Calculated properties

compound  system  functional  cell volume per cation [Å3]  c/a ratio
layered hexagonal (held flat) AlN with Ca on 4.17% of the cation sites and Hf on 4.17% of the cation sites  stress-free, one quasi-random Al44Ca2Hf2N48 cell  r²SCAN+rVV10  20.27  1.259
zinc and zirconium co-doped GaN, hexagonal BN-like polymorph with planarity enforced, 25% and 25% of cation sites respectively  zero pressure, one Ga24Zn12Zr12N48 SQS  r²SCAN+rVV10  24.11  1.359